Calculated properties

At the r2SCAN level, ZrPtAl₂ (Pnma) shows a calculated band gap Eg of 0.0 eV.

According to HSE06, Rb₂GeI₂Cl₂ (I4/mmm) has a calculated band gap Eg of 2.1 eV.

According to HSE06, C₁₀H₁₆CdN₆NiO₂ (C2/c) has a calculated band gap Eg of 5.2 eV.

At the HSE06 level, BaHgSn (P6₃/mmc) shows a calculated band gap Eg of 0.0 eV.

At the HSE06 level, Tl₃OBr (P6₃/mmc) shows a calculated band gap Eg of 1.8 eV.

According to HSE06, Tl₆MgI₂Br₆ (Fm3̄m) has a calculated band gap Eg of 3.1 eV.

According to HSE06, RbTiIO₆ (P312) has a calculated band gap Eg of 3.8 eV.

According to HSE06, LiCoN (Pnma) has a calculated band gap Eg of 1.1 eV.